First-principles data

clean Cu(111) surface, RuO4 adsorbed on a full inhibitor layer of diethyl sulfide (bound by Et2S → C4H9S* + ½ H2; 2.7 per nm²), less one molecule per cell,, surface cell area 1.48 nm² by transition-state theory on rev-vdW-DF2//r²SCAN+rVV10 (remark: not checked against measurements; with estimated vibrations) → Arrhenius E_des for intact molecular desorption at 250 °C 2.94 eV, log10[k_des,mol (s⁻¹)] at 150 °C -18.0, log10[k_des,mol (s⁻¹)] at 250 °C -11.3, log10[k_des,mol (s⁻¹)] at 350 °C -6.7
diamond cubic Si (Fd-3m), W migration by the interstitial mechanism, path: the lowest for long-range travel, charge 0 by r²SCAN (remark: a change of spin could lower the barrier) → E_m 2.29 eV
gas-phase protolysis Ir(EtCp)(chd) + N2H4 → Ir(NH2NH)(chd) + EtCpH, EtCpH: 1-ethylcyclopentadiene, chd: 1,3-cyclohexadiene by transition-state theory with Eckart tunneling on ωB97M-V//ωB97X-D3(BJ) (remark: this method missed its lab check on rates) → log10 rate constant (cm3 molecule-1 s-1, 100 °C, high-P limit) -37.8, log10 rate constant (cm3 molecule-1 s-1, 200 °C, high-P limit) -32.8, log10 rate constant (cm3 molecule-1 s-1, 300 °C, high-P limit) -29.6, log10 rate constant (cm3 molecule-1 s-1, 400 °C, high-P limit) -27.3
substitutional magnesium on the indium site with additional hydrogen in the vicinity of the amorphous Al₂O₃/bixbyite In₂O₃(001) interface, 3.8 Å away from interface 1, within the bixbyite In₂O₃ by HSE06 (remark: one site in one model; the passivant doesn't stay bonded at the defect; not checked against measurements) → binding energy E_B of H (free-atom reference, ε_F = E_VBM of cubic bixbyite In₂O₃, positive for exothermic binding) 5.02 eV
α-quartz SiO₂ (P3₂21), boron substituting for silicon adjacent to nitrogen substituting for oxygen, charge +1, spin 1/2, about C1 symmetry, nucleus: O with 1 B at 1.32 Å and 1 Si at 1.65 Å, 2.4 Å from the atom with the most spin by DD-PBE0 on HSE06 geometries → ¹⁷O isotropic hyperfine coupling constant -8.65 MHz, anisotropic ¹⁷O hyperfine coupling constant b (A∥ = a + 2b) -1.76 MHz, C_Q(¹⁷O) -5.34 MHz, spin density integrated over the atom's Voronoi cell 0.009 electrons
zinc-blende GaAs (F-43m), interstitial C, charge +1, spin 1/2, about C2v symmetry, nucleus: Ga with 4 As at 2.44 to 2.45 Å, 7.33 Å from the atom with the most spin, mean of 4 alike by HSE06 → spin density integrated over the atom's Voronoi cell 0.003 electrons, PAW-sphere p spin population of the atom 0.001 electrons
HF-induced splitting of SiH₂(GeH₃)-GeH₃ (SiGe model cluster) at its Si–Ge bond under aqueous conditions, microsolvated by 3 extra waters, 1 mol/L etchant, associative route by ωB97M-V/C-PCM//B3LYP-D4 (remark: this method missed its lab check; ωB97M-V's barriers for Ge and SiGe are far above those from measured etch rates) → maximum Gibbs energy rise from the reactants or any minimum to a later transition state at 25 °C 108.5 kJ/mol, log10(k_Eyring/s⁻¹) per bond at 25 °C with 1 mol/L etchant -6.2
monolayer h-BN, etch step F2(g) → F (near the surface, with no covalent bond to it) + F (on 1 B) (F2 breaking its F-F bond), cell area 1.35 nm² by r²SCAN+rVV10 (remark: not checked against measurements; a spin crossing wasn't calculated) → E(TS) − E(adsorbed reactants) 0.21 eV, TS energy relative to isolated reactants -0.07 eV, effective activation energy E_a,eff (greatest rise from any state to any later state) 0.21 eV
amorphous Ga₂O₃, O atom (of a hydroxyl; neighbours Ga at 1.85 Å (which has 4 O), Ga at 1.94 Å (5 O); H at 1.008 Å; 1.01 Å from the defect) at interstitial H (charge +1; as a hydroxyl; nearest metals Ga at 2.2 Å, Ga at 2.3 Å, Ga at 2.6 Å, Ga at 2.9 Å and Ga at 2.9 Å), 1 eV smearing, energy calibration from the experimental ZnO peak position by r²SCAN with a full core hole (remark: such values missed their lab check; a learned potential made the glass; includes a lasting rearrangement of the glass) → O K-edge absorption onset at a cross section of 0.25 Mb 533.83 eV, E_centroid (O K-edge XAS, 528–548 eV) 540.06 eV, position of the only O K-edge absorption peak 539.7 eV
Rh(CH₃CH(CH₂)CH₃) on the Al/Rh-terminated RhAl(110) surface by rev-vdW-DF2 → shortest Rh-Al distance (adsorbate Rh, surface Al) 2.37 Å, d_min(Rh_ads-Rh_surf) 2.62 Å, maximum Rh–C bond distance in the adsorbate 2.35 Å, maximum C-C bond length within the adsorbate 1.53 Å, Rh–H bond length in the adsorbate 1.80 Å, C–H bond length in the adsorbate 1.23 Å
near-interface oxygen vacancy in a-ZrO₂/a-Al₂O₃, at a depth of 1.1 Å in amorphous Al₂O₃ from interface 2, with 2 Al and 1 Zr nearest neighbors by HSE06 (remark: one site in one model; this method missed its lab check) → isotropic part of the 27Al hyperfine tensor at the atom with the largest spin, charge state +1 167.8 MHz
the gas-phase dissociative electron attachment e⁻ + SnH2(NMe3) → SnH2⁻ + NMe3 by PBE0-D3(BJ)//ωB97X-D3(BJ) (remark: not checked against measurements) → thermochemical threshold E_th(0 K) -0.20 eV
N on O's site in amorphous In-Ga-Zn oxide (In:Ga:Zn = 1:3:2), at an O site originally bonded to Ga at 1.86 Å, Ga at 1.89 Å, In at 2.19 Å, Fermi level at the conduction band minimum, against ½N2 and ½O2 by HSE06 (relaxed in HSE06) (remark: a learned potential made the glass; not checked against measurements, and a related check on crystals missed; one site in one model; includes a lasting rearrangement of the glass) → defect formation energy, q = +1 5.92 eV
β-Ga2O3 (C2/m) with Sc on 1.67% of the Ga sites (6.3×10²⁰ cm⁻³), periodic array of neutral dopants, site beside 6 O, at the undoped r2SCAN lattice by r²SCAN (remark: not checked against measurements) → mean lattice strain Δa/a on cell relaxation 0.133 %, lattice strain along a if the cell were freed 0.172 %, lattice strain along b if the cell were freed 0.143 %, lattice strain normal to a and b if the cell were freed 0.085 %, fractional lattice constant change divided by dopant number density 2.10 Å^3, theoretical band gap change due to dopant-induced lattice strain alone -0.032 eV
amorphous oxide of Ga and Zn in the atomic ratio 5:1, Ga atom (bonded to 4 O; 3.63 Å from the defect) at an O vacancy holding two H (charge +2; as one H on metal and a hydroxyl; the missing O was bonded to 2 Ga and 2 Zn; nearest metals Ga at 1.8 Å, Zn at 2.2 Å, Ga at 2.3 Å, Zn at 2.5 Å and Ga at 3.2 Å) by r²SCAN (remark: not checked against measurements; a learned potential made the glass; without the cell's charged background, about 0.2 eV higher per unit of positive charge; with the core hole its sign may differ) → initial-state chemical shift of the Ga 1s binding energy from its mean in the defect-free film -0.11 eV, Ga 1s binding energy shift without final-state effects, relative to the same atom in the absence of the defect 0.27 eV
aqueous Si(OH)₃-OSiH₃ + F⁻ reaction (Si–O cleavage, SiO₂ cluster model), microsolvated by 2 extra waters, 1 mol/L etchant, associative route by ωB97M-V/SMD//B3LYP-D4 (remark: this method missed its lab check) → gas-phase electronic contribution to ΔG‡ at 25 °C 40.7 kJ/mol, continuum solvation component of the Gibbs free energy barrier at 25 °C 3.8 kJ/mol, ΔZPE‡ at 25 °C -2.8 kJ/mol, thermal enthalpy term ΔH‡_therm of the Gibbs energy of activation at 25 °C 0.2 kJ/mol, −TΔS‡ at 25 °C 2.6 kJ/mol
clean (100)-oriented TiN surface, Cl atom (bonded to Zr, and to Ti of the surface; one of 4 alike) of intact adsorbed ZrCl4, surface concentration Γ = 0.86 nm⁻² by PBEsol ΔSCF on r²SCAN+rVV10 geometries (remark: not checked against measurements) → ΔBE(Cl 2p3/2) vs. Cl bonded to Zr in ZrCl₄(g) (adsorbate-free surface work function Φ added) -3.72 eV
the gas-phase reaction Mo(CO)5(PMe3) → Mo(CO)4(PMe3) + CO by r²SCAN-D4//PBE0-D3(BJ) (remark: this method missed its lab check) → reaction enthalpy for bond cleavage at 298 K 178.1 kJ/mol
CH₄ on Ni-terminated δ-Ni₂Si(100), axes b < a < c by r²SCAN+rVV10//rev-vdW-DF2 (remark: the same calculation in rev-vdW-DF2 missed its lab check) → adsorption energy E_ads (negative = bound) -0.36 eV
conversion of the ring species cyclo[CCH(O)CHCHCHCH]* to cyclo[CCH(O)CCHCHCH]* with release of H* onto Mo(111) by optB88-vdW//rev-vdW-DF2 (remark: not checked against measurements) → reaction energy at infinite separation of the adsorbed species -0.15 eV
gas-phase dissociative ionization e⁻ + GaEtCl → GaCl⁺ + C2H5 + 2 e⁻ by B2GP-PLYP-D3(BJ)//ωB97X-D3(BJ) (remark: not checked against measurements) → thermochemical threshold E_th(0 K) 10.52 eV
rutile polymorph of TiO₂, (111)-oriented film strained by 50% of its lattice mismatch with RuO₂, C2/m phase by r²SCAN+rVV10 (remark: not checked against measurements; its symmetry isn't settled) → oxygen character of the valence-band-edge states 0.98, CBM Ti fraction 0.97
amorphous 1:1:2 indium-gallium-zinc oxide, In atom (neighbours O at 2.05, 2.09, 2.11, 2.14 and 2.20 Å; nearest metal Zn at 2.95 Å), non-defective cell, melt-quench realization 5 by r²SCAN ΔSCF (remark: not checked against measurements; a learned potential made the glass) → In 3d BE shift vs. mean In BE of the defect-free film -0.02 eV
clean W(110) surface, bis(tert-butylimido)bis(dimethylamido)molybdenum adsorbed on a full inhibitor layer of aniline (bound by aniline → C6H6N* + ½ H2; 2.0 per nm²), surface cell area 1.48 nm² by transition-state theory on optB88-vdW//r²SCAN+rVV10 (remark: not checked against measurements; with estimated vibrations) → Arrhenius E_des for intact molecular desorption at 250 °C 1.16 eV, log10[k_des,mol (s⁻¹)] at 150 °C 5.8, log10[k_des,mol (s⁻¹)] at 250 °C 8.5, log10[k_des,mol (s⁻¹)] at 350 °C 10.3